{"formula": "amorphous In-Ga-Zn-O (In:Ga:Zn = 2:1:1)", "case": "Zn atom (bonded to 5 O; to 4 O without the defect; 3.25 Å from the defect) at an O vacancy holding two H (charge +2; as one H on metal and a hydroxyl; the missing O was bonded to 1 In, 1 Ga and 2 Zn; nearest metals In at 1.8 Å, Zn at 2.0 Å, Zn at 2.2 Å, Ga at 2.4 Å and Zn at 3.6 Å)", "xc": "LAK on r2SCAN geometries", "remark": "such values missed their lab check; a learned potential made the glass; the sign means little, as η is near 1", "quadrupole coupling C_Q of ⁶⁷Zn [MHz]": -27.5}
{"formula": "amorphous In-Ga-Zn-O (In:Ga:Zn = 1:3:2)", "case": "Zn atom (bonded to 5 O at 1.93 to 2.38 Å), no defects, quench #3", "xc": "r²SCAN", "remark": "such values missed their lab check; a learned potential made the glass", "quadrupole coupling C_Q of ⁶⁷Zn [MHz]": 16.9, "field-gradient asymmetry η": 0.17}
{"formula": "amorphous In-Ga-Zn-O (In:Ga:Zn = 4:2:3)", "case": "Zn atom (bonded to 4 O at 1.92 to 2.03 Å), no defects, quench #2", "xc": "HSE06 on r2SCAN geometries", "remark": "such values missed their lab check; a learned potential made the glass", "quadrupole coupling C_Q of ⁶⁷Zn [MHz]": 17.6}
{"formula": "amorphous In-Ga-Zn-O (In:Ga:Zn = 5:1:3)", "case": "Zn atom (bonded to 4 O at 1.93 to 2.01 Å), no defects, quench #4", "xc": "r²SCAN", "remark": "such values missed their lab check; a learned potential made the glass; the sign means little, as η is near 1", "quadrupole coupling C_Q of ⁶⁷Zn [MHz]": 13.1, "field-gradient asymmetry η": 0.97}
{"formula": "amorphous In-Ga-Zn-O (In:Ga:Zn = 1:1:2)", "case": "Zn atom (bonded to 3 O; to 4 O without the defect; 2.50 Å from the defect) at an O vacancy holding one H (charge +1; as H on metal; the missing O was bonded to 1 Ga and 2 Zn; nearest metals Ga at 1.8 Å, Zn at 2.0 Å, Zn at 2.5 Å, Zn at 3.5 Å and Zn at 3.7 Å)", "xc": "LAK on r2SCAN geometries", "remark": "such values missed their lab check; a learned potential made the glass", "quadrupole coupling C_Q of ⁶⁷Zn [MHz]": 47.8}
{"formula": "amorphous In-Ga-Zn-O (In:Ga:Zn = 1:2:1)", "case": "Zn atom (bonded to 4 O at 1.87 to 2.15 Å), no defects, quench #4", "xc": "LAK on r2SCAN geometries", "remark": "such values missed their lab check; a learned potential made the glass", "quadrupole coupling C_Q of ⁶⁷Zn [MHz]": -37.8}
{"formula": "amorphous InGaZnO4", "case": "Zn atom (bonded to 4 O; 3.31 Å from the defect) at an O vacancy holding one H (charge -1; as H on metal; the missing O was bonded to 1 In, 1 Ga and 1 Zn; nearest metals Ga at 1.4 Å, In at 1.7 Å, Zn at 2.2 Å, Zn at 3.3 Å and In at 3.5 Å)", "xc": "LAK on r2SCAN geometries", "remark": "such values missed their lab check; a learned potential made the glass; metals trap two of the electrons, and in HSE06 such forms are almost never as stable as charge +1", "quadrupole coupling C_Q of ⁶⁷Zn [MHz]": 17.4}
{"formula": "amorphous In-Ga-Zn-O (In:Ga:Zn = 2:1:3)", "case": "Zn atom (bonded to 4 O at 1.91 to 2.03 Å), no defects, quench #1", "xc": "HSE06 on r2SCAN geometries", "remark": "such values missed their lab check; a learned potential made the glass", "quadrupole coupling C_Q of ⁶⁷Zn [MHz]": 23.9}